Simulation summary

PBE gives InSn (P63/mmc) a cell volume per atom of 30.1 Å3/atom.
GFN1-xTB (tight binding) predicts that ordered Ge0.75Sn0.25 (P-4m2) has a cell volume per atom of 26.1 Å3/atom.
MACE-MPA-0 (machine-learned potential) predicts that Mn3SnC (P-4m2) has a cell volume per atom of 12.4 Å3/atom.
PET-OMAD-S+D3(BJ) (machine-learned potential) predicts that WMoS2Se2 (P-6m2) (+0.5% (0001) biaxial strain) has a cell volume per atom of 17.7 Å3/atom.
LDA predicts that TiP (titanium(III) phosphide) (P63/mmc) has a cell volume per atom of 15.0 Å3/atom.
r²SCAN+rVV10 predicts that ScZn3C2 (P6/mmm) has a cell volume per atom of 12.0 Å3/atom.
PET-MAD-S 1.6 (machine-learned potential) gives Au4SnSb (R3) (at 4 GPa) a cell volume per atom of 19.8 Å3/atom.
rVV10 predicts that WTa3Se5Te3 (P3m1) has a cell volume per atom of 24.4 Å3/atom.